DFT results

At the r²SCAN level, Mg substituting for Mo at the coincidence interface of tetragonal MoSi2(110) with Ti-terminated TiN(111) (substituting on the most open Mo site, one solute atom per 0.71 nm², matched at 4:9 surface cells, rotated by 0.1°, TiN strained by 0.9% and 0.6%) (remark: not checked against measurements; an idealized interface, with no sites tried inside the TiN) shows a segregation energy from substitutional solution in the MoSi2 bulk (negative when the solute is bound) of -1.36 eV. According to r²SCAN, Al_Si at the coincidence interface of tetragonal MoSi2(110) with 3C-SiC(111) terminated by Si (substituting on the most open Si site, one solute atom per 0.71 nm², matched at 4:9 surface cells, rotated by 0.1°, SiC strained by -2% and -2.3%) (remark: not checked against measurements; an idealized interface, with no sites tried inside the SiC) has a segregation energy from substitutional solution in the MoSi2 bulk (negative when the solute is bound) of 0.03 eV. At the r²SCAN level, Cu substituting for Mo at the (114)[1-10] symmetric tilt grain boundary in C11b MoSi2 (one solute atom per 0.81 nm²) (remark: not checked against measurements) shows a segregation energy at the most stable site, relative to a substitutional site in bulk MoSi2 (negative = favorable segregation) of -1.88 eV. According to r2SCAN+rVV10, Si substituting for Mo at the coincidence interface of tetragonal MoSi2(110) with two sheets of graphene (one antisite atom per 0.71 nm², matched at 4:13 surface cells, rotated by 13.9°, graphene strained by 2.1% and 1.8%) (remark: not checked against measurements; an idealized interface, with no sites tried inside the graphene) has a segregation energy at the most stable site, relative to a substitutional site in bulk MoSi2 (negative = favorable segregation) of -4.10 eV. At the r²SCAN level, Al substituting for Si at the coincidence interface of tetragonal MoSi2(110) with Ru(0001) (one solute atom per 1.24 nm², matched at 7:19 surface cells, rotated by 4.2°, Ru strained by 1.6% and 1.3%) (remark: not checked against measurements; an idealized interface, with no sites tried inside the Ru) shows a segregation energy at the most stable site, relative to a substitutional site in bulk MoSi2 (negative = favorable segregation) of -0.10 eV. According to PBEsol, Al substituting for Si at the coincidence interface of tetragonal MoSi2(110) with Ti(0001) (one solute atom per 0.71 nm², matched at 4:9 surface cells, rotated by 0.1°, Ti strained by 2.8% and 2.5%) (remark: not checked against measurements; an idealized interface, with no sites tried inside the Ti; a lower structure may exist) has a segregation energy at the most stable site, relative to a substitutional site in bulk MoSi2 (negative = favorable segregation) of 0.24 eV.